Simulation summary

tetragonal SnZnNiCo in P4mm, No. 99 by PBE → DOS near E_F (about ±0.2 eV) 0.524 states/eV per atom, spin polarization ratio near the Fermi energy 6.37 %, maximum spin magnetic moment on a single atom 0.728 Bohr magnetons
purple plague (Al2Au) in Fm-3m, No. 225, +1% strain along the [111] axis, no transverse cell relaxation by PET-OMAD-S (machine-learned potential) → strain-induced change in total energy 0.880 meV per atom, uniaxial stress σ (positive in tension) 1.572 GPa